Simulation summary

When a free-standing (100) film of 6 cation layers cut from cubic (Fm-3m) ZrO2 (with 2 H2O taken up on each face per 26 Å² cell) is calculated with r2SCAN+rVV10 (remark: not checked against measurements; the film left that phase as it relaxed, and what it became depends on the search), the half the slab's total excess 2D stress along the 5.08 Å lattice vector (tensile positive) is -6.24 N/m, the excess in-plane normal force per unit width per face perpendicular to the 5.08 Å cell edge (positive in tension) is -3.05 N/m and the per-face excess shear stress magnitude along the 5.08 Å cell vector is 0.00 N/m.